Simulation summary

Calculations on a free-standing (011) film of 8 cation layers cut from polar orthorhombic (Pca21) ZrO2 (polar axis c, in-plane lattice relaxed, with areas as cut, with 1 × (OH⁻ added on the positive face and H⁺ added on the negative face) per 38 Å² cell) with r2SCAN+rVV10 (remark: not checked against measurements; sensitive to the arrangement of H) yield a vacuum level at the polarization's positive face minus that at its negative face of 0.85 eV.
With LDA on r2SCAN+rVV10 geometries, we obtain for a free-standing (101) film of 8 cation layers cut from polar orthorhombic (Pca21) HfO2 (polar axis c, with 1 × (O replaced by NH) on each face per 36 Å² cell) (remark: not checked against measurements; it may have no barrier to the lower form; sensitive to the arrangement of H; only metastable) a vacuum level at the polarization's positive face minus that at its negative face of -1.75 eV.